Computed values

Compound & Space group & Method & Remark & Result \\
\hline
BaGdCl5 & C2/c, no. 15 & r2SCAN+rVV10 & - & calculated least direct gap 3.46 eV \\
Rh2(SO4)3 & R-3, no. 148 & r2SCAN meta-GGA & - & calculated least direct gap 2.02 eV \\
BaMg2OsH8 & P42/mmc, no. 131 & r2SCAN meta-GGA & - & calculated least direct gap 2.66 eV; calculated band gap with spin-orbit coupling 2.42 eV \\
CaFeV(P2O7)2 & P1, no. 1 & r2SCAN+U & - & calculated least direct gap 1.36 eV \\
Ba2Cu2O3 & C2/m, no. 12 & r2SCAN meta-GGA & - & calculated least direct gap 2.37 eV \\
Sr(PF6)F & P-1, no. 2 & r2SCAN meta-GGA & - & calculated least direct gap 7.80 eV \\
Ba2BiSbO6 & R-3, no. 148 & r2SCAN meta-GGA & - & calculated least direct gap 3.32 eV; calculated band gap with spin-orbit coupling 2.07 eV \\
SrRuTeO6 & P312, no. 149 & r2SCAN meta-GGA & - & calculated least direct gap 0.51 eV; calculated band gap with spin-orbit coupling 0.45 eV \\
MgInAlSe4 & I-4 & r2SCAN+rVV10 & - & calculated least direct gap 2.46 eV \\
Sr2TaO3N & Immm, no. 71 & r2SCAN meta-GGA & - & calculated least direct gap 1.07 eV; calculated band gap with spin-orbit coupling 1.04 eV \\
NiMnSe2 & P-3m1, no. 164 & r2SCAN meta-GGA & - & calculated least direct gap 0.56 eV \\
ZnSeO3 & Pnma & r2SCAN meta-GGA & - & calculated least direct gap 4.39 eV \\
Tb2OS2 & P21/c, no. 14 & r2SCAN meta-GGA & 4f levels left out & calculated least direct gap 2.99 eV \\
Sr5Sn2P6 & Pbam, no. 55 & r2SCAN+rVV10 & - & calculated least direct gap 0.68 eV; calculated band gap with spin-orbit coupling 0.65 eV \\
BiMn2O2(PO4) & Pnma & r2SCAN+U & - & calculated least direct gap 2.55 eV; calculated band gap with spin-orbit coupling 2.11 eV \\
Mg2Al3CrS8 & R-3m, no. 166 & r2SCAN meta-GGA & - & calculated least direct gap 2.43 eV \\
Ba2CoSbO6 & I4/mmm & r2SCAN+U & - & calculated least direct gap 1.50 eV; calculated band gap with spin-orbit coupling 1.47 eV \\
Ba2LaCu2TaO8 & P4/mmm & r2SCAN meta-GGA & - & calculated least direct gap 0.99 eV; calculated band gap with spin-orbit coupling 0.46 eV \\
BaSiO3 & R-3m & r2SCAN meta-GGA & - & calculated least direct gap 4.57 eV \\
montebrasite (LiAl(PO4)(OH)) & - & r2SCAN meta-GGA & - & calculated least direct gap 6.79 eV \\
Ba2Ca2P2O & I4/mmm, no. 139 & r2SCAN+rVV10 & - & calculated least direct gap 0.76 eV \\
ZnNiF6 & R-3, no. 148 & r2SCAN+U & - & calculated least direct gap 2.10 eV \\
NaBO2 & R-3c & r2SCAN meta-GGA & - & calculated least direct gap 4.91 eV \\
Mg3SeS2 & Cc, no. 9 & r2SCAN meta-GGA & - & calculated least direct gap 3.74 eV \\
PdGeS3 & C2/m, no. 12 & r2SCAN+rVV10 & - & calculated least direct gap 1.67 eV \\
Mg2BN2Br & C2/c & r2SCAN meta-GGA & - & calculated least direct gap 4.41 eV \\
Zn2GeTe4 & I-42m & r2SCAN+rVV10 & - & calculated least direct gap 1.18 eV; calculated band gap with spin-orbit coupling 0.48 eV \\
RbDyO2 & R-3m, no. 166 & r2SCAN meta-GGA & 4f levels left out & calculated least direct gap 4.25 eV \\
Cs2Al2As2O7 & Imm2, no. 44 & r2SCAN meta-GGA & - & calculated least direct gap 4.15 eV \\
Tl3FeCl5 & I422, no. 97 & r2SCAN+U+rVV10 & - & calculated least direct gap 2.86 eV; calculated band gap with spin-orbit coupling 2.79 eV \\
MgGa2Te4 & I-4, no. 82 & r2SCAN+rVV10 & - & calculated least direct gap 2.08 eV; calculated band gap with spin-orbit coupling 1.49 eV \\
Pb3Zn3WO6(PO4)2 & P321, no. 150 & r2SCAN meta-GGA & - & calculated least direct gap 3.64 eV; calculated band gap with spin-orbit coupling 3.46 eV \\